Computed values

formula  symmetry  system  functional  E_vac − E_CBM [eV]
monoclinic CsZnAs(010) surface  C2/m  8.3 Å thick film  r2SCAN meta-GGA  1.42